Crystal & System & Theory & Remark & Quadrupole coupling C_Q of ¹⁷O [MHz] \\
\hline
a-InGaZnO₄ & O atom (bonded to 2 In and 1 Ga at 1.85 to 2.24 Å), defect-free, quenched sample 2 & HSE06 on r2SCAN geometries & such values missed their lab check; a learned potential made the glass & 5.52 \\